| crystal | space group | system | method | result |
|---|---|---|---|---|
| Al1 Ba2 Te4 | P2₁/m, no. 11 | - | HSE06 | computed energy band gap 0.00 eV |
| Ag1 In1 Mg2 Se4 | Pmn2₁, no. 31 | - | HSE06 | ΔEf -0.98 eV per atom |
| Ge1 Rh1 Ti1 (210) surface | Pnma, no. 62 | - | r²SCAN | workfunction 4.60 eV |
| N1 Nb3 | Pnma, no. 62 | H interstitial (Hᵢ) | r²SCAN | H binding energy (one added atom) 0.31 eV; ΔV_rel(H_i) 2.1 Å^3; change in total cell magnetisation on addition of one hydrogen atom 0.00 μ_B |
| ordered Ge₀.₁₂₅Si₀.₈₇₅ | P4̄3m, no. 215 | - | HSE06 | computed minimum direct band gap 0.96 eV |
| Ag8 Al1 As7 Se16 | P1̄, no. 2 | spin polarization neglected | r2SCANh | ΔEf -0.17 eV per atom |
| Dy1 In1 Pt2 (101̄1) surface | P6₃/mmc, no. 194 | - | r²SCAN | surface energy γ 1.37 J/m2 |
| Sc5 Se2 (310) surface | C2/c, no. 15 | - | r²SCAN | workfunction 3.12 eV |